DFT results

crystal	system	functional	remark	result
reaction Ni(CH3CH(CH3)NCHCHNC(CH3)CH3)(iPr-dad)* → Ni(iPr-dad)* + CH3CH(CH3)NCHCHNC(CH3)CH3* on Ni/Si-terminated NiSi(010) (axes b < a < c)	iPr-dad: 1,4-diisopropyl-1,4-diazabutadiene	harmonic transition-state theory on r2SCAN+rVV10//rev-vdW-DF2	the same calculation in rev-vdW-DF2 missed its lab check on barriers	decadic logarithm of the forward rate coefficient in s⁻¹ at 200 °C 9.3; decadic logarithm of the forward rate coefficient in s⁻¹ at 300 °C 10.0; decadic logarithm of the forward rate coefficient in s⁻¹ at 400 °C 10.5
dissociation of adsorbed CH₃CH₂OH into CH₃CHOH* and H* on Ru(0001) bearing 2.9 trimethylenemethane per nm²	1.02 nm² cell, tmm: trimethylenemethane	harmonic transition-state theory on RPBE//rev-vdW-DF2	-	decadic logarithm of the forward rate coefficient in s⁻¹ at 200 °C -15.4; decadic logarithm of the forward rate coefficient in s⁻¹ at 300 °C -10.8; decadic logarithm of the forward rate coefficient in s⁻¹ at 400 °C -7.6; log10(k_rev/s⁻¹) at 300 °C, per site at unit coverages 7.2; log10 of the reactive sticking coefficient at 300 °C, neglecting site blocking by the layer -27.4
CH₂CCH* → CHCCH* + H* on Rh(100)	-	harmonic transition-state theory on rev-vdW-DF2	this method missed its lab check on barriers	decadic logarithm of the forward rate coefficient in s⁻¹ at 200 °C 6.1; decadic logarithm of the forward rate coefficient in s⁻¹ at 300 °C 7.3; decadic logarithm of the forward rate coefficient in s⁻¹ at 400 °C 8.2; log10(k_rev/s⁻¹) at 300 °C, per site at unit coverages 7.5
reaction IrCp(CO)2* → IrCp(CO)* + CO* on Ir(111) precovered with 1.2 (Cp) per nm²	supercell area of 1.61 nm²	harmonic transition-state theory on optB88-vdW//rev-vdW-DF2	the same calculation in rev-vdW-DF2 missed its lab check on clean surfaces' barriers; an adsorbate's ring lies on the surface, and has nearly left its metal; may be too fast, as any rise to the separated fragments isn't counted	decadic logarithm of the forward rate coefficient in s⁻¹ at 200 °C 9.0; decadic logarithm of the forward rate coefficient in s⁻¹ at 300 °C 9.7; decadic logarithm of the forward rate coefficient in s⁻¹ at 400 °C 10.2
reaction MoCp2Cl2* + Al(CH3)3* → MoCp2Cl* + Al(CH3)3Cl* on Mo(110)	-	harmonic transition-state theory on RPBE//rev-vdW-DF2	the barrier may be far too high, as the path may not begin at the reactant's lowest pose; only an estimate, as no saddle converged	log₁₀(k1/s⁻¹), forward step, per site with θ = 1 for each adsorbed reactant, T = 200 °C 7.2; log₁₀(k1/s⁻¹), forward step, per site with θ = 1 for each adsorbed reactant, T = 300 °C 8.2; log₁₀(k1/s⁻¹), forward step, per site with θ = 1 for each adsorbed reactant, T = 400 °C 9.0
Al(CH₂CHCH₂)(C₂H₅)₂* → Al(CH₂CHCH₂)(C₂H₅)* + C₂H₅* on Al-terminated Ni₂Al₃(101̄1)	-	harmonic transition-state theory on RPBE//rev-vdW-DF2	the barrier may be too low, as DFT didn't follow the whole path	decadic logarithm of the forward rate coefficient in s⁻¹ at 200 °C 8.8; decadic logarithm of the forward rate coefficient in s⁻¹ at 300 °C 9.4; decadic logarithm of the forward rate coefficient in s⁻¹ at 400 °C 9.8; log10(k_rev/s⁻¹) at 300 °C, per site at unit coverages 3.2; log10 of the reactive sticking coefficient at 300 °C -1.1
the reaction NH* → H* + N* on Al/Cu-terminated η2-CuAl(001) (axes b < c < a)	-	harmonic transition-state theory on rev-vdW-DF2	this method missed its lab check on barriers	decadic logarithm of the forward rate coefficient in s⁻¹ at 200 °C -3.8; decadic logarithm of the forward rate coefficient in s⁻¹ at 300 °C -0.9; decadic logarithm of the forward rate coefficient in s⁻¹ at 400 °C 1.2; log10(k_rev/s⁻¹) at 300 °C, per site at unit coverages 3.0
reaction Zr(MeCp)2(CH3)* → Zr(MeCp)(CH3)* + (MeCp)* on Si-terminated ZrSi2(021) (axes c < a < b)	-	harmonic transition-state theory on rev-vdW-DF2	this method missed its lab check on barriers; DFT didn't follow the whole path; further bonds break past the saddle	decadic logarithm of the forward rate coefficient in s⁻¹ at 200 °C 4.4; decadic logarithm of the forward rate coefficient in s⁻¹ at 300 °C 6.1; decadic logarithm of the forward rate coefficient in s⁻¹ at 400 °C 7.3; log10(k_rev/s⁻¹) at 300 °C, per site at unit coverages 1.8